First-principles data

Sr3GeO5 (P4/ncc), As at the Ge position by DFT-HSE06 → (1+/1−) defect level above the top of the valence band 3.24 eV, (1+/1−) defect level below the bottom of the conduction band 1.39 eV
L12 ScPt3 (Pm-3m), (100) surface, ending in half a plane of Pt over ScPt by DFT-r2SCAN → specific surface energy 2.31 J/m^2
BaGeS3 (P21/c), (10-1) facet, terminated by BaS over S by r2SCAN+rVV10 → occupied surface-state energy relative to the VBM 0.41 eV, half the trace of the surface stress tensor (tensile positive) -0.1 N/m
BaTe2F10 (C2/c), F-site vacancy, frac. coords [0.17, 0.1, 0.46], Wyckoff symbol 8f by DD-RSH-CAM (remark: further charges may be stable) → (1+/1−) defect level above the top of the valence band 5.53 eV, (1+/1−) defect level below the bottom of the conduction band 3.54 eV
Bi4O3(BO3)2 (P21/c) by DFT-r2SCAN → distance to the convex hull 0.0 meV/atom, cohesive energy (E_coh) 4.90 eV/atom, volumetric mass density 8.12 g/cm^3, formation energy with SOC -1.635 eV/atom
Si-I, In–Ge defect pair (In_Si–Ge_Si) by DFT-HSE06 → binding energy (positive means attraction) for Fermi level in the middle of the gap 0.03 eV, binding energy (positive means attraction) for Fermi level at the conduction band minimum 0.03 eV
rhombohedral GdOF, (10-11) facet, terminated by F over Gd by DFT-r2SCAN → Gd magnetic moment (topmost sites, within atomic spheres) 6.80 Bohr magnetons
sapphire (Al2O3), Zr–Ca defect pair (Zr_Al–Ca_Al) by DFT-HSE06 → net magnetic moment of the defect with charge +2 2 Bohr magnetons, net magnetic moment of the defect with charge +1 1 Bohr magnetons, net magnetic moment of the defect with charge 0 0 Bohr magnetons, net magnetic moment of the defect with charge -1 1 Bohr magnetons, net magnetic moment of the defect with charge -2 2 Bohr magnetons
GaCdPS (R3m), Li at the Cd position by r2SCAN with HSE06 band edges (remark: further charges may be stable) → (0/1−) defect level above the top of the valence band 0.39 eV, (0/1−) defect level below the bottom of the conduction band 1.74 eV
kieserite (MgSO4·H2O), C at the O position, frac. coords [0.03, 0.3, 0.1], Wyckoff symbol 8f by r2SCAN with HSE06 band edges → no. of unpaired e⁻ (charge +2) 0.00, no. of unpaired e⁻ (charge +1) 1, no. of unpaired e⁻ (charge 0) 0.00, no. of unpaired e⁻ (charge -1) 1, no. of unpaired e⁻ (charge -2) 0.00
samarium silver arsenide (SmAgAs2) (P4/nmm) by DFT-r2SCAN → minimum Ag–As interatomic distance 2.76 Å, nearest-neighbour As–As distance 2.83 Å, minimum Sm–As interatomic distance 3.00 Å
4H-SiC (P63mc), vacancy–Mg defect pair (V_Si–Mg_Si) by DFT-HSE06 (remark: Mg_Si–v_Si can rearrange into a lower defect; another spin is within 0.1 eV) → net magnetic moment of the defect with charge +1 1 Bohr magnetons
ZnTa2P6O21 (P21/c), neutral Ta-site vacancy, Ta-rich growth conditions by DFT-r2SCAN → formation energy before relaxation 20.27 eV
zinc-blende InP (F-43m), Cu on In's site by r2SCAN+rVV10 with HSE06 band edges (remark: further charges may be stable) → ZPL position for hole capture by a center of charge -2 0.84 eV, Franck-Condon shift d_FC for capture of a hole by a center of charge -2 0.08 eV, luminescence band maximum for radiative capture of a hole by the defect with charge -2 0.76 eV, PL FWHM (300 K, hole capture, initial charge -2) 0.15 eV
niobium iridium gallium antimonide (Nb2Ir2GaSb) (I-42d), Sb-site vacancy, under the most favorable growth conditions for the defect by r2SCAN with HSE06 band edges → charge-state +1 formation energy (E_F at the VB maximum) 3.31 eV, charge-state 0 formation energy (E_F at the VB maximum) 3.81 eV, charge-state -3 formation energy (E_F at the VB maximum) 6.93 eV
L21 InTiPd2, (100) facet, terminated by half a layer of Pd over TiIn by DFT-r2SCAN → half the trace of the surface stress tensor (tensile positive) 2.6 N/m
BaAuSb (P63/mmc), (10-10) surface, ending in half a plane of Ba over AuSb by r2SCAN+rVV10 → specific surface energy 1.02 J/m^2
intermetallic Y3RuPd2 (P4/mmm), (100) facet, terminated by half a layer of RuPd2 over 3 Y by DFT-r2SCAN → specific surface energy 1.57 J/m^2
Ti5CN4 (R-3m), (0001) facet, terminated by half a layer of Ti over N, Ti, N and Ti by DFT-r2SCAN → specific surface energy 3.31 J/m^2
Ni3Sb4O6F6 (I-43m), (110) facet, terminated by half a layer of Ni2F2 over Sb, from the bulk band edges by r2SCAN+U → conduction band minimum below the vacuum level 2.78 eV
vacancy-ordered double perovskite Cs2TeI6, Te-site vacancy by DFT-HSE06 (remark: further charges may be stable) → (2+/0) defect level above the top of the valence band 0.49 eV, (2+/0) defect level below the bottom of the conduction band 1.28 eV, (0/1−) defect level above the top of the valence band 1.57 eV, (0/1−) defect level below the bottom of the conduction band 0.20 eV, (1−/2−) defect level above the top of the valence band 1.73 eV, (1−/2−) defect level below the bottom of the conduction band 0.05 eV
strontium calcium nickel silicide (SrCaNiSi) (R3m) by r2SCAN+rVV10 → relaxation strain of the exfoliated layer 2.0 %, d_interlayer (bulk) 7.87 Å, closest atomic contact between neighboring layers 4.50 Å
cubic ZnSe, Zn-site vacancy by DFT-r2SCAN → (0/1−) defect level above the top of the valence band 0.21 eV, (1−/2−) defect level above the top of the valence band 0.47 eV
Zn2O5S (C2/m), (001) facet, terminated by O over S, from the bulk band edges by DFT-HSE06 → conduction band minimum below the vacuum level 4.16 eV